RPBE//rev-vdW-DF2 gives the surface reaction CH₃OH(a) → CH₃O(a) + H(a) on the Si termination of hexagonal MoSi₂(101̄1) a reaction barrier measured from the adsorbed reactant of 0.45 eV and an apparent activation barrier, referenced to the gas-phase reactant of 0.41 eV.

optB88-vdW//rev-vdW-DF2 gives the reaction CH3CHCH2* → CH3CHCH* + H* on Si-terminated NiSi2(111) (remark: the same calculation in rev-vdW-DF2 missed its lab check) a reaction barrier measured from the adsorbed reactant of 1.42 eV and an apparent activation barrier, referenced to the gas-phase reactant of 0.32 eV.

optB88-vdW//rev-vdW-DF2 gives dissociation of surface-bound cyclo[CH₂CH₂CH₂CH₂CH₂CH₂] into cyclo[CH₂CH₂CH₂CH₂CH₂CH]* and H* on Mo₃Si(110) terminated by Si (remark: the same calculation in rev-vdW-DF2 missed its lab check; the barrier may be too low, as DFT didn't follow the whole path) a reaction barrier measured from the adsorbed reactant of 1.31 eV and an apparent activation barrier, referenced to the gas-phase reactant of 0.68 eV.

RPBE//rev-vdW-DF2 gives the reaction Cu(cod)* → Cu(cyclo[CCH2CH2CHCHCH2CH2CH])* + H* on Al-terminated θ-CuAl2(001) (cod: 1,5-cyclooctadiene) a reaction barrier measured from the adsorbed reactant of 1.21 eV.

RPBE//rev-vdW-DF2 predicts that AlCl₂* → AlCl* + Cl* on Al/Rh-terminated RhAl(110) has a reaction barrier measured from the adsorbed reactant of 0.21 eV.

r2SCAN+rVV10//rev-vdW-DF2 gives acac* → CH₃C(O)CHC(CH₂)O* + H* on the Mo(321) surface (acac: acetylacetonate) (remark: the same calculation in rev-vdW-DF2 missed its lab check) a reaction barrier measured from the adsorbed reactant of 0.36 eV.

RPBE//rev-vdW-DF2 gives the reaction CC(O)CHC(C)O* → CHC(C)O* + CCO* on Rh(211) a reaction barrier measured from the adsorbed reactant of 1.00 eV.

r2SCAN+rVV10//rev-vdW-DF2 gives splitting of Ir(CH₂CHCH₂)₂* into co-products Ir(CH₂CHCH₂)* and CH₂CHCH₂* on the (111) face of iridium (remark: the same calculation in rev-vdW-DF2 missed its lab check; the saddle is mainly another motion than the bond's breaking) a reaction barrier measured from the adsorbed reactant of 0.66 eV.

r2SCAN+rVV10//rev-vdW-DF2 predicts that the reaction Ni(CO)4* → Ni(CO)3* + CO* on Al/Ni-terminated NiAl(110) precovered with 4.3 CO per nm² (0.94 nm² cell) (remark: the same calculation in rev-vdW-DF2 missed its lab check on clean surfaces' barriers; an adsorbed state may be short-lived; it may split as it lands) has a reaction barrier measured from the adsorbed reactant of 0.15 eV.

rev-vdW-DF2 predicts that the reaction Cu(Me-amd)* → Cu* + Me-amd* on Cu(111) (Me-amd: N,N'-dimethylacetamidinate) (remark: this method missed its lab check; the saddle has no imaginary mode on a rigid slab) has a reaction barrier measured from the adsorbed reactant of 0.15 eV and an apparent activation barrier, referenced to the gas-phase reactant of -2.85 eV.

r2SCAN+rVV10//rev-vdW-DF2 gives the reaction AlH(CH3)2Br* → AlH(CH3)Br* + CH3* on Al-terminated Al3Ti(110) (remark: the same calculation in rev-vdW-DF2 missed its lab check; the saddle is mainly another motion than the bond's breaking) a reaction barrier measured from the adsorbed reactant of 0.29 eV.

rev-vdW-DF2 predicts that the reaction Si2H6* → SiH3SiH2* + H* on Si-terminated C54-TiSi2(111) precovered with 10.3 Cl per nm² (1.36 nm² cell) (remark: this method missed its lab check on clean surfaces' barriers; the surface itself rearranges; the layer rearranges into a lower form than its reference; an adsorbed state may be short-lived; it may split as it lands; the layer has a lower arrangement that the search missed; the barrier may be too high, as the path starts above the reactants' lowest state; counts from the reactant's rearranged layer; the top may be too high, as its layer is in a higher form than the reactant's; may include a further rebuilding of the surface) has a reaction barrier measured from the adsorbed reactant of 1.50 eV.

r2SCAN+rVV10//rev-vdW-DF2 gives the surface step cyclo[CH(SiI₂)CHCHCHCH]* → cyclo[CH(SiI)CHCHCHCH]* + I* on the Ru/Si-terminated CsCl-type RuSi(110) surface (remark: the same calculation in rev-vdW-DF2 missed its lab check) a reaction barrier measured from the adsorbed reactant of 0.22 eV.

r2SCAN+rVV10//rev-vdW-DF2 gives the reaction CH3C(C)CHCCH2* → CH3C(C)CH* + CH2C* on Ru(0001) (remark: the same calculation in rev-vdW-DF2 missed its lab check) a reaction barrier measured from the adsorbed reactant of 0.67 eV.

RPBE//rev-vdW-DF2 predicts that *SiHCl₃ → *SiHCl₂ + *Cl on CoSi₂(111) (Si-terminated) (remark: the reactant is unbound in this method, so this means little) has a reaction barrier measured from the adsorbed reactant of 1.32 eV.

RPBE//rev-vdW-DF2 predicts that the elementary step SiN(CH₃)₂* → N(CH₃)₂* + Si* on the Si-terminated (101̄2) surface of NbSi₂ (remark: a lower path, on which other bonds change too, may exist) has a reaction barrier measured from the adsorbed reactant of 1.15 eV.

rev-vdW-DF2 gives the decomposition of adsorbed Ta(NH)F₃ to adsorbed Ta(NH)F₂ and adsorbed F on the nitrogen-terminated (101̄1) face of ε-TaN (remark: this method missed its lab check; an earlier saddle may be higher) a reaction barrier measured from the adsorbed reactant of 0.38 eV.

r2SCAN+rVV10//rev-vdW-DF2 gives the reaction CH2NH* → CHNH* + H* on Ni/Si-terminated NiSi(010) (axes b < a < c) (remark: the same calculation in rev-vdW-DF2 missed its lab check) a reaction barrier measured from the adsorbed reactant of 1.09 eV and an apparent activation barrier, referenced to the gas-phase reactant of -1.78 eV.

optB88-vdW//rev-vdW-DF2 predicts that the step c-[CH₂CH₂CH₂CH₂CH](ad) → c-[CH₂CH₂CH₂CHCH](ad) + H(ad) on the Si-terminated (011) facet of PtSi (b < a < c) (remark: the same calculation in rev-vdW-DF2 missed its lab check) has a reaction barrier measured from the adsorbed reactant of 1.23 eV.

r2SCAN+rVV10//rev-vdW-DF2 predicts that CH₃CCHC(CH₂)O* dissociation into CH₃CCHCCH₂* + O* on ScSi(010) (Sc/Si termination, c < a < b setting) (remark: the same calculation in rev-vdW-DF2 missed its lab check) has a reaction barrier measured from the adsorbed reactant of 0.93 eV.

RPBE//rev-vdW-DF2 predicts that the elementary step SiHCH₃* + * → CH₃* + SiH* on Si-terminated TaSi₂(101̄2) (remark: the surface itself rearranges) has a reaction barrier measured from the adsorbed reactant of 1.26 eV.

RPBE//rev-vdW-DF2 predicts that the elementary step SiHN(CH₃)₂(ad) → N(CH₃)₂(ad) + SiH(ad) on HfSi(210) terminated by Si atoms (axis order b < c < a) has a reaction barrier measured from the adsorbed reactant of 0.92 eV.

RPBE//rev-vdW-DF2 predicts that the TiNBr(a) → TiBr(a) + N(a) step on the TiN(100) slab with a terminating layer of N and Ti atoms (remark: the saddle has no imaginary mode on a rigid slab) has a reaction barrier measured from the adsorbed reactant of 3.29 eV.

optB88-vdW//rev-vdW-DF2 predicts that *CH₄ → *CH₃ + *H on Al₃Ta(110) (Al-terminated) (remark: the same calculation in rev-vdW-DF2 missed its lab check) has a reaction barrier measured from the adsorbed reactant of 1.71 eV and an apparent activation barrier, referenced to the gas-phase reactant of 1.55 eV.

RPBE//rev-vdW-DF2 gives the reaction chd* → cyclo[CH2CHCHCHCHCH]* + H* on Al-terminated γ-TiAl(110) (chd: 1,3-cyclohexadiene) (remark: the reactant is unbound in this method, so this means little) a reaction barrier measured from the adsorbed reactant of 1.02 eV.

r2SCAN+rVV10//rev-vdW-DF2 gives the reaction SiCl2I* → SiClI* + Cl* on Si-terminated tetragonal WSi2(112) (remark: the same calculation in rev-vdW-DF2 missed its lab check; the saddle has no imaginary mode on a rigid slab) a reaction barrier measured from the adsorbed reactant of 0.11 eV.

rev-vdW-DF2 predicts that the reaction Ir(CH3C(O)CHC(CH2)O)(acac)* → Ir(acac)* + CH3C(O)CHC(CH2)O* on Al/Ir-terminated IrAl(110) (acac: acetylacetonate) (remark: this method missed its lab check; the barrier may be far too high, as the path may not begin at the reactant's lowest pose; DFT didn't follow the whole path) has a reaction barrier measured from the adsorbed reactant of 1.62 eV.

r2SCAN+rVV10//rev-vdW-DF2 gives the reaction Ru(tmm)(CO)3* → Ru(CO)3* + tmm* on Al-terminated RuAl(100) (tmm: trimethylenemethane) (remark: the same calculation in rev-vdW-DF2 missed its lab check; DFT didn't follow the whole path) a reaction barrier measured from the adsorbed reactant of 0.34 eV and an apparent activation barrier, referenced to the gas-phase reactant of -1.19 eV.

rev-vdW-DF2 gives CH₃CCHC(CH₃)O* → CH₃CCHCCH₃* + O* on Al/Sc-terminated Al₃Sc(111) (remark: this method missed its lab check) a reaction barrier measured from the adsorbed reactant of 0.58 eV.

r2SCAN+rVV10//rev-vdW-DF2 gives the conversion of adsorbed MoO₂(NH₂)Cl₂ to adsorbed MoO₂(HCl)(NH)Cl on Mo/N-terminated β-Mo₂N(001) (remark: the same calculation in rev-vdW-DF2 missed its lab check) a reaction barrier measured from the adsorbed reactant of 1.54 eV.

optB88-vdW//rev-vdW-DF2 gives the surface reaction SiHBr₃_ads → SiBr₃_ads + H_ads on single-crystal W(110) (remark: the same calculation in rev-vdW-DF2 missed its lab check; it probably has a faster way to split; the saddle is mainly another motion than the bond's breaking) a reaction barrier measured from the adsorbed reactant of 0.16 eV and an apparent activation barrier, referenced to the gas-phase reactant of -0.77 eV.

r2SCAN+rVV10//rev-vdW-DF2 predicts that SiF₂I* → SiF₂* + I* on Co/Si-terminated CoSi(100) (remark: the same calculation in rev-vdW-DF2 missed its lab check; the slab's lower magnetic state isn't used) has a reaction barrier measured from the adsorbed reactant of 0.22 eV.